crystal & symmetry & system & functional & remark & result \\
\hline
CdSe (cadmium(II) selenide) & P6_3mc & Zn substituting for Cd at the I2 intrinsic stacking fault on (0001), q = 0 & r2SCAN (VASP) & - & net atomic charge of Zn from Bader analysis, site nearest the fault plane 0.8 e; d_min(Zn–Se) at the site closest to the fault plane 2.487 Å; distance of the Zn atom from its nominal position when occupying the site nearest the fault plane 0.00 Å; Bader charge of Zn far from the fault 0.8 e; d_min(Zn–Se) far from the fault 2.486 Å; off-center displacement of Zn far from the fault 0.01 Å \\
a-SiO2 surface at a coverage of 4.1 OH/nm² & - & band of the torsion of CH3 bonded to C (one mode per cell) at the reacting site after the step O-H* + SiMe3(NEt2) → O-SiMe2(NEt2)* + CH4, in-plane cell area of 1.5 nm² & PBEsol & not checked against measurements; one small patch, and a learned potential made the glass; the product may have lower forms; less sure, as it couples to atoms that were held & absolute IR intensity A per cell (E-field perpendicular to the surface) 0.7 km/mol \\
H⁺ release from aqueous [Au(NH2OH)(H2O)]⁺ to form dissolved [Au(NH2OH)(OH)] & - & ligand, in any protonation state: hydroxylamine & ωB97M-V/C-PCM//B3LYP-D4 with no outer waters and a literature proton hydration energy & the same calculation in ωB97M-V/SMD missed its lab check & acidity constant pK_a at 25 °C 1.0 \\
Sn(NMe2)4 adsorbed on hydroxylated rutile SnO2(110), with 4.7 terminal OH and 4.7 bridging OH per nm² & - & coverage 0.78 per nm², intact & r2SCAN+rVV10 in VASP & not checked against measurements; depends on the slab's thickness; at best metastable, as a reacted form is lower in r2SCAN+rVV10 & adsorption energy, negative when adsorption is favourable -1.04 eV \\
amorphous 1:4:1 indium-gallium-zinc oxide & - & Ga atom (with a share of the trapped electrons; neighbours O at 1.92, 1.93, 2.11 and 2.11 Å; nearest metal Ga at 2.48 Å; 2.54 Å from the defect) at an O vacancy holding one H (charge -1; as H on metal; the missing O was bonded to 1 In and 3 Ga; nearest metals Ga at 1.8 Å, Ga at 2.0 Å, In at 2.5 Å, Ga at 2.5 Å and Ga at 3.1 Å) & r2SCAN & a learned potential made the glass; metals trap two of the electrons, and in HSE06 such forms are almost never as stable as charge +1 & increase in s-electron count within the atomic sphere relative to the same atom without the defect 0.07 \\
OH/H-terminated Ge(100)-(2×1) (one of each per dimer, all OH on the same side of the dimer row) & - & those unreacted Ge-H bonds that were held in place (1 per cell) around the step O-H* + HfCl4 → O-HfCl3* + HCl, in-plane cell area of 1.3 nm² & finite-field PBEsol & not checked against measurements; each bond is taken as a local mode & summed IR stretch intensity (before the step, E ⊥ surface) 19 km/mol \\
an O vacancy near the interface of amorphous Al2O3 on monolayer WSe2 & - & 1.7 Å into the amorphous Al2O3 from interface 1, total charge 0, reaction: the O vacancy + H2 → 2 H on its cations & HISS & one path at one site in one model; an end point may not be fully relaxed; may include a change elsewhere in the stack; not checked against measurements & forward energy barrier 1.17 eV; barrier height for the reverse reaction 1.91 eV; reaction energy -0.74 eV \\
cubic yttrium(III) oxide & - & Cu_Y, charge +1, spin 1/2, on the Y site with 6 O at a mean 2.28 Å, about C1 symmetry, nucleus: O with 1 Cu at 1.91 Å and 3 Y at 2.35 to 2.74 Å, 3.05 Å from the atom with the most spin & PBEsol on HSE06 geometries & - & isotropic ¹⁷O hyperfine constant A_iso -4.33 MHz; uniaxial hyperfine constant b of the oxygen-17 nucleus (A∥ = a + 2b) -10.8 MHz; e²qQ/h for ¹⁷O -7.06 MHz; ∫(ρ↑ − ρ↓) dV over the atom's Voronoi cell 0.073 electrons \\
reaction Cu(iPr-amd)* → Cu* + iPr-amd* on Al-terminated θ-CuAl2(001) precovered with 2.7 CH3CH(CH2)CH3 per nm² & - & 1.83 nm² cell, iPr-amd: N,N'-diisopropylacetamidinate & rev-vdW-DF2 & this method missed its lab check on clean surfaces' barriers; the surface itself rearranges; the layer rearranges into a lower form than its reference; counts from the reactant's rearranged layer; the search may have missed a lower arrangement of the layer & energy barrier for the surface reaction from the adsorbed initial state 0.78 eV \\
heavily Te-doped GaAlAs2 (P-4m2) with 3.12% substitution on the As sublattice (6.8×10²⁰ cm⁻³) & - & chemically ordered alloy, periodic neutral impurities, r2SCAN lattice of the undoped host, spin-orbit coupling neglected & LAK on r2SCAN geometries & not checked against measurements & rms electron–impurity matrix element times supercell volume at momentum transfer 1.11 Å⁻¹, 0.00 eV from the band edge 16 eV Å³ \\
antipolar orthorhombic (Pbca) ZrO2 with Ga on 12.5% of the cation sites and compensating vacancies on 3.12% of the O sites & - & clamped to the polar phase's (111) plane at 0% biaxial strain, in its own lowest orientation, one quasi-random Zr28Ga4O62 cell & r2SCAN+rVV10 & - & cell volume normalized per cation site 33.38 Å3; σ_∥ (mean in-plane stress, tensile positive) 2.7 GPa \\
vacant Ge site near the interface between a SiO2 layer and the underlying Si0.5Ge0.5(001) held at the in-plane lattice constant of Si & - & depth in Si0.5Ge0.5 = 9.0 Å relative to interface 2, first-shell neighbours 2×Ge, 2×Si & r2SCAN & one site in one model; one charge is only metastable; a nearby site is lower; a lower state of another sort isn't counted; the same calculation in HSE06 missed its lab check & defect transition level (+1/0) above E_V of Si0.5Ge0.5 -0.36 eV \\
a shorted capacitor of tetragonal (P4mm) BaTiO3 (001) on SrO-ended SrRuO3(001) and under Ir(001) & - & 17 cation planes thick, ending in TiO2, cubic perovskite SrRuO3 and fcc Ir strained to fit the film, abrupt single-domain model, polarized away from the top interface & PBEsol on r2SCAN+rVV10 geometries & the same calculation in HSE06 missed its lab check; sensitive to spin; a band edge is near the Fermi level in r2SCAN+rVV10, so carriers may spill into the film & Φ_n (P pointing away from the interface) 0.31 eV; electron Schottky barrier height with polarization pointing toward the interface -0.01 eV; p-type Schottky barrier with polarisation pointing away from the interface 1.51 eV; E_F − E_V at the interface that the polarisation points towards 1.82 eV \\
gaseous Mg(SiMe3)2⁻ & - & doublet, anion of: bis(trimethylsilyl)magnesium & ωB97X-D3(BJ) & - & ZPE 6.028 eV \\
F-covered Au(111) at a coverage of 20.6 F atoms/nm², starting from the clean surface & - & surface area of 0.87 nm² per cell & r2SCAN+rVV10 & a rebuilt layer, which a real surface needn't reach & mean net atomic charge (Bader) before modification, surface Au that gains 1 added F neighbors -0.02 e; Q_Bader (mean, after modification) of surface Au bonded to 1 added F 0.28 e; initial mean bond distance to back-bonded Au neighbors, intact bonds, for surface Au that takes up 1 added F 2.906 Å; mean d(Au–Au) of intact back bonds, post-modification, surface Au with 1 added F 2.884 Å \\
amorphous In-Zn-O with In:Zn = 2:1 & - & O atom (bonded to 1 In and 3 Zn at 1.96 to 2.12 Å) (the higher in coupling of 2 such), defect-free quenched configuration #7 & LAK on r2SCAN geometries & such values missed their lab check; a learned potential made the glass; the sign means little, as η is near 1 & oxygen-17 quadrupolar coupling C_Q -2.27 MHz \\
HfO2 (hafnium dioxide) & Pca2_1 & C_O, O site with Hf coordination number 4 and average bond distance 2.18 Å, supercell moment 1 μB for charge +3, 0 μB for charge +2 & HSE06 + one-dimensional multiphonon theory & it has rearranged away from the named sites; other routes probably dominate; such values missed their lab check badly, and real capture can be far faster & σ_n (direct multiphonon, 300 K, q = +3) 2.1e-22 cm²; σ_n (direct multiphonon, 150 K, q = +3) 1.5e-23 cm²; σ_n (direct multiphonon, 450 K, q = +3) 3.8e-21 cm²; electron trapping coefficient at 300 K via direct multiphonon emission, trap charge state +3 prior to capture 1.8e-15 cm³/s; E_σ for electron capture near 300 K, initial charge state q = +3 0.16 eV \\
Ga DB backed by three N atoms near the interface of SiO2 with the polar faces of Al0.25Ga0.75N & - & 0.6 Å into the Al0.25Ga0.75N from interface 1, the metal face, (0001), of Al0.25Ga0.75N against SiO2, total charge 0, reaction: among the atoms of Ga-Cl + H2O, a step that breaks Al-Cl and forms Al-O & r2SCAN+rVV10 & one path at one site in one model; may include a change elsewhere in the stack; the reactants have a lower arrangement; not checked against measurements & IS energy vs. isolated neutral passivated site + H2O(g) -0.28 eV \\
clean (101) face of TiO2 in the anatase structure & - & F atom (in ClF2; bonded to Cl; F-Cl 1.64 Å) of reacted ClF3 (split into ClF2 (on O) and F (on Ti)), θ = 0.86 nm⁻² & r2SCAN on r2SCAN+rVV10 geometries & other products may be lower & Bader effective charge of fluorine in the ground state -0.41 e \\
MgF2(110) slab & - & ligand transfer F* + AlCl2(CH3) → Cl* + AlFCl(CH3), which hands Cl to a top Mg atom (originally bonded to 5 F), surface area of 1.58 nm² per cell & r2SCAN+rVV10 & the ligand ends on another atom & d(Cl-Mg) in the product for the intended bond 3.78 Å \\
amorphous Ga-Zn-O with Ga:Zn = 5:1 & - & O atom (of a hydroxyl; neighbours Ga at 1.83 Å (which has 4 O), Ga at 1.92 Å (3 O); H at 1.054 Å; 1.05 Å from the defect) at interstitial H (charge -1; as a hydroxyl; nearest metals Ga at 2.3 Å, Ga at 2.4 Å, Ga at 2.6 Å, Ga at 2.7 Å and Zn at 3.1 Å) & r2SCAN & such values missed their lab check; a learned potential made the glass; metals trap two of the electrons & oxygen-17 quadrupolar coupling C_Q 5.96 MHz; quadrupolar asymmetry 0.46 \\
hydroxylated α-Al2O3(0001) surface with 5.1 terminal and 5.1 bridging OH groups per nm² & - & surface O atom (bonded to H, and to Si of the adsorbate; accepting an H bond from O, donating an H bond to O; 0.3 Å above the adsorbate-free surface's top heavy atom) beside reacted SiH2Cl2 (split into ClH3OSi (with OH from the slab, with no bond to the surface) and Cl (on Al)), θ = 0.73 nm⁻² & r2SCAN+rVV10 & other products may be lower & O–H bond length 1.01 Å; surface–adsorbate O–Si bond length 1.64 Å; H···acceptor distance of the hydrogen bond accepted from O 1.68 Å; H-to-acceptor separation in the H bond donated to oxygen 1.56 Å \\
gaseous FeCpEt(CO)2⁻ & - & doublet, anion of: dicarbonyl(cyclopentadienyl)(ethyl)iron & ωB97X-D3(BJ) & - & ZPE 4.448 eV \\
MgSe4Zn3 & P-43m & O_i, alloy with an ordered atomic arrangement & DD-RSH-CAM & - & nearest-neighbour O–Se distance, charge state +1 1.72 Å; nearest-neighbour O–Se distance, charge state 0 1.80 Å; nearest-neighbour O–Mg distance, charge state -2 1.94 Å \\
4H-carborundum & - & defect pair of substitutional sulfur on the carbon site and substitutional vanadium on the silicon site, 4H polytype, charge +2, spin 1/2, on the quasi-cubic site of C and the quasi-cubic site of Si, about Cs symmetry, nucleus: C with 3 Si at 1.86 to 1.87 Å and 1 V at 1.95 Å, 1.95 Å from the atom with the most spin, mean of 2 alike & r2SCAN on HSE06 geometries & in a test radical the isotropic part was over 25% off the all-electron value & carbon-13 contact hyperfine coupling -9.24 MHz; axial component b of the carbon-13 hyperfine tensor (A∥ = a + 2b) 3.24 MHz \\
cubic diamond (carbon) & - & nearest-neighbor N_C–v_C pair, minimum-energy geometry along the jump path & r2SCAN & a rival form or path lies close; this method missed its lab check & lowest eigenvalue of the elastic dipole tensor in charge state -1, with the Fermi level at the VBM (positive for lattice expansion) -4.1 eV; intermediate principal component of the defect elastic dipole in charge state -1, Fermi energy at the valence-band maximum, positive for a defect that expands the host -4.1 eV; largest principal elastic dipole component, q = -1, Fermi level referenced to and set at the VBM (positive sign for lattice dilation) 7.9 eV \\
NH3* → NH2* + H* on Ru/Si-terminated CsCl-type RuSi(110) with 6.2 N/nm² preadsorbed & - & in-plane cell area 0.97 nm² & optB88-vdW//rev-vdW-DF2 & not checked against measurements; the surface itself rearranges; an adsorbed state may be short-lived & reaction energy E_rxn, non-interacting separate adsorbates 0.55 eV \\
inward hopping of N atoms at the Ti5Si3(0001) surface with Si/Ti termination & - & most weakly bound N adatom at a coverage of 10.4 atoms/nm² (5 per cell), the rest remaining adsorbed, from its most stable surface site to its most stable subsurface site within 2.15 Å of the surface & r2SCAN+rVV10 on rescaled rev-vdW-DF2 geometries & not checked against measurements; the slab may have a lower magnetic state; metastable, as a structure with one of the layer's atoms under the surface lies lower; the highest saddle may be that of a move along the surface; not the effective barrier, as the route passes a lower minimum that would trap the atom & E_TS − E_IS without zero-point energy 0.02 eV \\
the reaction dmap* → CH3N(CH3)CH2C(CH3)O* + H* on Al/Ni-terminated NiAl(110) precovered with 6.4 O per nm² & - & 0.94 nm² cell, dmap: 1-dimethylamino-2-propoxide & harmonic transition-state theory on optB88-vdW//rev-vdW-DF2 & the same calculation in rev-vdW-DF2 missed its lab check on clean surfaces' barriers; the surface itself rearranges; the layer rearranges into a higher form than its reference, and a lower one may exist; the barrier may be too high, as the path starts above the reactants' lowest state; the search may have missed a lower arrangement of the layer & 300 °C reverse rate constant per site at unit coverages, log10(k/s⁻¹) 8.7 \\
bare GaAs(110) & - & band of the symmetric Mo-O stretch of O bonded to Ga and Mo (one mode per cell) at the reacting site after the step MoO2Cl2 → MoO2Cl* + Cl*, 1.4 nm² cell & r2SCAN+rVV10 & not checked against measurements; the product may have lower forms & absolute IR intensity A per cell (E-field perpendicular to the surface) 0.0 km/mol \\
a-Al2O3-coated a-InGaZnO4 & - & Ga atom (bonded to 4 O at 1.77 to 1.94 Å; 2.7 Å from the defect's centre; 0.5 Å into the amorphous InGaZnO4 from the interface) at an O vacancy (charge +2; 0.2 Å into the amorphous InGaZnO4 from the interface) in a stack & PBEsol ΔSCF on HSE06 geometries & atoms' shifts narrowly missed their lab check; one small model of the interface; includes a wider rearrangement of the stack & ΔE_B^final(Ga 2p), screening term only, vs. the same atom without the defect 0.01 eV \\
ligand redistribution SiBr4(g) + In(CH3)3(g) → SiBr3CH3(g) + In(CH3)2Br(g) & - & - & transition-state theory with Eckart tunneling on PBE0-D3(BJ)//ωB97X-D3(BJ) & not checked against measurements & log10 of the bimolecular rate constant in cm³/(molecule·s) at 100 °C (high-pressure limit) -28.5; log10 of the bimolecular rate constant in cm³/(molecule·s) at 200 °C (high-pressure limit) -25.8; log10 of the bimolecular rate constant in cm³/(molecule·s) at 300 °C (high-pressure limit) -24.0; log10 of the bimolecular rate constant in cm³/(molecule·s) at 400 °C (high-pressure limit) -22.7 \\